fluorinated ZnO(10-10) surface of wurtzite, 11.9 F per nm², surface O atom (bonded to Zn, and to W of the adsorbate; 0.2 Å above the adsorbate-free surface's top heavy atom) beside reacted WF6 (split into F5W (on O and Zn) and F (on Zn)), coverage 0.75 per nm²
functional: r²SCAN+rVV10
remark: the surface is metastable, as it has a lower form; other products may be lower
length of the O–Zn bond: 1.97 Å
r(O_surf–W_ads): 1.73 Å